DFT results

compound	symmetry	system	theory	remark	mean electron effective mass [m_e]
Ca4Ag2BiSbS8	C2/m, no. 12	-	TM	doubtful	0.34
ordered Al0.5Ga0.5SiO3	P31m, no. 157	-	PBEsol+D3	-	1.14
Ba2CaF6	Immm	-	r²SCAN-L	-	0.54
RbNbI2Cl4	P-1, no. 2	-	r2SCAN	doubtful	2.03
MgSn3O4	I4mm	-	LDA	doubtful: differences from other cells or methods may come from unequal k-meshes, smearings or other settings	0.48
Bi2InO4F	C2/m, no. 12	-	vdW-DF-cx	-	0.49
La2Ni2O5	P4_2/m, no. 84	-	TM	-	1.97
BeZnGe2As4	I-4, no. 82	-	GAM	-	0.04
cobalt phosphoselenide	Pca2_1, no. 29	-	HISS	-	1.45
Pb2CdO2I2	C2/m	sheet, 1 layer	HSE06	-	0.39
FrCrSe2	R-3m, no. 166	-	HISS	-	0.34
Ga2AlP2Sb	Imm2, no. 44	-	PBEsol	-	0.20